DFT results

Q: What does PBEsol give for the neutral Hf self-interstitial (Hf_{i}) in In2Hf (space group P4/mmm, no. 123) (24-site supercell)?
A: The density of states within about 0.4 eV of the Fermi energy is 0.612 states/eV per atom.

Task: estimate the SevenNet-0 (machine-learned potential) result for the Zn2Ni4Y2La(010) surface (space group C2/m, no. 12) (t_film = 8.2 Å).
Answer: specific surface energy 1.03 J/m2

Task: estimate the HSE06 result for Ni4Pt3Co3Fe2 (space group P-1, no. 2).
Answer: magnetic moment 1.40 μB per atom

Q: What does r2SCAN+rVV10 give for a 2D sheet of CoTeI (space group Pmmn, no. 59) (1L)?
A: The formation energy from the elements is -0.22 eV/atom.

Q: What does r2SCAN give for the MoCs2OCl5(100) surface (space group I4mm, no. 107) (t_film = 10.7 Å)?
A: The maximum local spin moment is 0.481 Bohr magnetons.

Q: What does SG4 give for the (001) surface of Au3In2Bi2 (space group C2/m) (5.7 Å film)?
A: The vacuum work function is 3.79 eV.

Q: What does r2SCAN give for Bi5La3Mg (space group P63/mcm, no. 193)?
A: The density of states within about 0.4 eV of the Fermi energy is 0.566 states/eV per atom.

Q: What does HSE06 give for Ta3W4Mo (space group P4/mmm)?
A: The density of states within about 0.4 eV of the Fermi energy is 0.471 states/eV per atom.

Task: estimate the PBEsol result for VTi2WO8 (space group Cmmm, no. 65) (remark: not the ground state; without LO-TO splitting).
Answer: highest-frequency Γ mode without LO–TO splitting 738 cm-1

Q: What does vdW-DF3-opt2 give for the Mo5V6Ti(010) surface (space group Cmmm, no. 65) (t_film = 19.4 Å) (remark: doubtful: it includes the strain energy of another functional's geometry)?
A: The specific surface energy is 2.87 J/m2.

Task: estimate the r2SCAN result for Mn substituting for Mo in Ti2MoPd (space group P4/mmm) (1 in 8).
Answer: density of states within about 0.4 eV of the Fermi energy 0.675 states/eV per atom

Q: What does PET-OMAD-S (machine-learned potential) give for ordered LaZnSi0.5Ge0.5 (space group C2/m, no. 12)?
A: The formation energy from the elements is -0.66 eV/atom.

Task: estimate the r2SCAN result for ordered SrNiSn0.5Si0.25Ge1.25 (space group Cm, no. 8).
Answer: volume 20.7 Å3/atom

Q: What does PBEsol+D3(BJ) give for the BeCsCl3(110) surface (space group C2/m, no. 12) (t_film = 20.9 Å) (remark: doubtful: it includes the strain energy of another functional's geometry)?
A: The specific surface energy is 0.22 J/m2.

Q: What does WC give for TaCo2Ga (space group Fm-3m)?
A: The magnetic moment is 0.49 μB per atom.

Task: estimate the r2SCAN result for neutral Fe on the Ni site (Fe_{Ni}) in inverse spinel diiron nickel tetraoxide (space group Imma, no. 74) (28-site supercell).
Answer: calculated largest spacing between adjacent energy levels near the Fermi level 0.453 eV and calculated gap between the highest occupied and lowest unoccupied levels 0.000 eV

Task: estimate the PBEsol result for the gamma-zirconium monohydride(101) surface (space group P42/mmc, no. 131) (t_film = 8.1 Å).
Answer: specific surface energy 1.69 J/m2

Task: estimate the r2SCAN result for La8SiBi5 (space group I-4).
Answer: unit-cell edge length a 9.762 Å and lattice parameter c 9.862 Å

Q: What does PBEsol give for the NiPd(001) surface (space group C2/m, no. 12) (t_film = 13.0 Å)?
A: The vacuum work function is 5.05 eV.

Task: estimate the r2SCAN result for Bi substituting for Sn (site 1 of 2) in MgPbSn2Te4 (space group P2/m) (1 in 8).
Answer: calculated gap between the highest occupied and lowest unoccupied levels 0.000 eV

Task: estimate the optPBE-vdW result for Ga replacing Ta (Ga_{Ta}) (6-fold site) in epsilon-tantalum(III) nitride (space group P-62m, no. 189) (1 out of 18).
Answer: density of states within about 0.4 eV of the Fermi energy 0.139 states/eV per atom

Q: What does PBEsol give for the ordered In0.5Al0.5Se(001) surface (space group C2/c, no. 15) (t_film = 12.3 Å)?
A: The calculated band gap is 0.61 eV.

Q: What does r2SCAN give for a neutral Pd vacancy (V_{Pd}) (13-fold site) in ordered Hf1.5Ti0.5Pd (space group P4mm, no. 99) (24-site supercell, all Δμ = 0 relative to the elemental phases)?
A: The E_f is 2.62 eV.

Task: estimate the WC result for the (11-20) surface of MgB (space group R-3m) (7.8 Å film).
Answer: vacuum work function 4.03 eV